DFT results

Crystal  Space group  Theory  Calculated direct band gap [eV]
Cd3ZnSSe3  P3m1  HSE  1.629